Calculations on an O atom (bonded to 3 In and 1 Zn; 3.48 Å from the defect) at an O vacancy (charge 0; the missing O was bonded to 2 In and 1 Zn; nearest metals In at 1.4 Å, In at 2.1 Å, Zn at 2.2 Å, In at 3.2 Å and Zn at 3.3 Å) in amorphous mixed oxide of indium, gallium and zinc in the atomic proportions 5:1:3 with r²SCAN (remark: such values missed their lab check; a learned potential made the glass) yield a quadrupole coupling C_Q of ¹⁷O of -1.03 MHz and a field-gradient asymmetry η of 0.25.
With r²SCAN, we obtain for an O atom (bonded to 3 Ga; 3.52 Å from the defect) at interstitial H (charge -1; as a hydroxyl; nearest metals Ga at 2.3 Å, In at 2.5 Å, In at 2.7 Å, In at 2.9 Å and Zn at 3.2 Å) in amorphous mixed oxide of indium, gallium and zinc in the atomic proportions 2:2:1 (remark: such values missed their lab check; a learned potential made the glass; metals trap two of the electrons, and in HSE06 such forms are almost never as stable as charge +1) a quadrupole coupling C_Q of ¹⁷O of 5.71 MHz and a field-gradient asymmetry η of 0.59.
Calculations on an O atom (bonded to 1 In and 3 Zn at 1.89 to 2.14 Å) in amorphous phase of InGaZnO4 (270 K/ps quench) (defect-free, melt-quenched sample 4) with LAK on r2SCAN geometries (remark: such values missed their lab check; a learned potential made the glass; the sign means little, as η is near 1) yield a quadrupole coupling C_Q of ¹⁷O of -1.33 MHz.
Calculations on an O atom (bonded to 3 Ga; 3.19 Å from the defect) at an O vacancy (charge +2; the missing O was bonded to 3 Ga; nearest metals Ga at 1.7 Å, Ga at 2.0 Å, Ga at 2.0 Å, Ga at 3.0 Å and Ga at 3.5 Å) in a-Ga2O3 with HSE06 on r2SCAN geometries (remark: such values missed their lab check; a learned potential made the glass; includes a lasting rearrangement of the glass) yield a quadrupole coupling C_Q of ¹⁷O of 5.78 MHz.
Calculations on an O atom (bonded to 2 Ga and 1 Zn at 1.82 to 2.01 Å) in amorphous mixed oxide of indium, gallium and zinc in the atomic proportions 1:1:2 (defect-free, melt-quenched sample 6) with r²SCAN (remark: such values missed their lab check; a learned potential made the glass) yield a quadrupole coupling C_Q of ¹⁷O of 5.14 MHz and a field-gradient asymmetry η of 0.71.
Calculations on an O atom (bonded to 1 In and 3 Zn; 2.87 Å from the defect) at interstitial H (charge -1; as H on metal; nearest metals Zn at 1.7 Å, In at 1.9 Å, Zn at 2.5 Å, Zn at 3.2 Å and In at 3.3 Å) in indium zinc oxide (amorphous, 1 In per 1 Zn) with LAK on r2SCAN geometries (remark: such values missed their lab check; a learned potential made the glass; usually not the lowest form at this charge) yield a quadrupole coupling C_Q of ¹⁷O of 2.52 MHz.
With r²SCAN, we obtain for an O atom (bonded to 2 In and 1 Zn at 1.94 to 2.09 Å) in amorphous mixed oxide of indium, gallium and zinc in the atomic proportions 2:1:1 (defect-free, melt-quenched sample 5) (remark: such values missed their lab check; a learned potential made the glass) a quadrupole coupling C_Q of ¹⁷O of 4.52 MHz and a field-gradient asymmetry η of 0.30.
With HSE06 on r2SCAN geometries, we obtain for an O atom (neighbours Ga at 1.83 Å (which has 4 O), Zn at 2.05 Å (4 O), Zn at 2.20 Å (4 O), In at 2.24 Å (5 O); 3.28 Å from the defect) at an O vacancy (charge +2; the missing O was bonded to 1 Ga and 3 Zn; nearest metals Zn at 2.1 Å, Zn at 2.4 Å, Ga at 2.5 Å, Ga at 2.9 Å and Zn at 3.2 Å) in amorphous mixed oxide of indium, gallium and zinc in the atomic proportions 1:3:6 (remark: such values missed their lab check; a learned potential made the glass; the structure isn't a minimum in HSE06; includes a lasting rearrangement of the glass) a quadrupole coupling C_Q of ¹⁷O of -2.66 MHz and a field-gradient asymmetry η of 0.73.
With HSE06 on r2SCAN geometries, we obtain for an O atom (bonded to 4 In; 3.14 Å from the defect) at an O vacancy holding two H (charge +2; as one H on metal and a hydroxyl; the missing O was bonded to 2 In, 1 Ga and 1 Zn; nearest metals In at 2.0 Å, In at 2.2 Å, Ga at 2.2 Å, Zn at 2.9 Å and Ga at 3.4 Å) in amorphous In-Ga-Zn oxide (In:Ga:Zn = 3:1:2) (remark: such values missed their lab check; a learned potential made the glass) a quadrupole coupling C_Q of ¹⁷O of -1.75 MHz.
Calculations on an O atom (bonded to 1 In and 3 Zn; 3.24 Å from the defect) at interstitial H (charge -1; as H on metal; nearest metals In at 1.8 Å, In at 2.5 Å, In at 2.9 Å, In at 3.2 Å and Zn at 3.3 Å) in amorphous mixed oxide of indium, gallium and zinc in the atomic proportions 2:1:3 with HSE06 on r2SCAN geometries (remark: such values missed their lab check; a learned potential made the glass; usually not the lowest form at this charge) yield a quadrupole coupling C_Q of ¹⁷O of -2.31 MHz.
Calculations on an O atom (bonded to 4 In; 2.40 Å from the defect) at interstitial H (charge -1; as H on metal; nearest metals In at 1.9 Å, In at 1.9 Å, In at 2.7 Å, In at 2.7 Å and In at 3.4 Å) in a-In2O3 with r²SCAN (remark: such values missed their lab check; a learned potential made the glass; usually not the lowest form at this charge; includes a lasting rearrangement of the glass) yield a quadrupole coupling C_Q of ¹⁷O of -1.46 MHz and a field-gradient asymmetry η of 0.75.
Calculations on an O atom (bonded to 1 In and 2 Ga at 1.87 to 2.18 Å) in amorphous mixed oxide of indium, gallium and zinc in the atomic proportions 1:4:1 (defect-free, melt-quenched sample 1) with HSE06 on r2SCAN geometries (remark: such values missed their lab check; a learned potential made the glass) yield a quadrupole coupling C_Q of ¹⁷O of 6.13 MHz.
Calculations on an O atom (bonded to 4 In at 2.11 to 2.35 Å) (the higher in coupling of 2 such) in amorphous mixed oxide of indium, gallium and zinc in the atomic proportions 10:1:1 (defect-free, melt-quenched sample 4) with r²SCAN (remark: such values missed their lab check; a learned potential made the glass) yield a quadrupole coupling C_Q of ¹⁷O of 3.43 MHz and a field-gradient asymmetry η of 0.29.
With HSE06 on r2SCAN geometries, we obtain for an O atom (bonded to 3 Ga; 2.58 Å from the defect) at an O vacancy (charge 0; the missing O was bonded to 2 Ga and 1 Zn; nearest metals Ga at 1.6 Å, Ga at 1.8 Å, Zn at 2.5 Å, Ga at 3.0 Å and Ga at 3.3 Å) in gallium zinc oxide (amorphous, 5 Ga per 1 Zn) (remark: such values missed their lab check; a learned potential made the glass) a quadrupole coupling C_Q of ¹⁷O of 4.74 MHz.
With HSE06 on r2SCAN geometries, we obtain for an O atom (bonded to 1 In, 1 Ga and 2 Zn at 1.87 to 2.20 Å) in amorphous In-Ga-Zn oxide (In:Ga:Zn = 3:2:1) (defect-free, quenched sample 1) (remark: such values missed their lab check; a learned potential made the glass) a quadrupole coupling C_Q of ¹⁷O of -2.25 MHz.
Calculations on an O atom (bonded to 3 In; 3.66 Å from the defect) at interstitial H (charge -1; as a hydroxyl; nearest metals Ga at 2.2 Å, Zn at 2.2 Å, Ga at 2.5 Å, Zn at 2.6 Å and In at 3.1 Å) in amorphous mixed oxide of indium, gallium and zinc in the atomic proportions 4:2:3 with HSE06 on r2SCAN geometries (remark: such values missed their lab check; a learned potential made the glass; metals trap two of the electrons, and in HSE06 such forms are almost never as stable as charge +1; includes a lasting rearrangement of the glass) yield a quadrupole coupling C_Q of ¹⁷O of 5.43 MHz.